Calculated properties

1. zinc-blende indium phosphide, interstitial Ni atom (Ni_i), zero net charge: HSE06 (remark: rough, as an atom is too loosely held to be harmonic) Ni–P stretching force constant for the 3 nearest P neighbors 1.3 eV/Å², Ni–In stretching force constant for the 3 nearest In neighbors 2.3 eV/Å²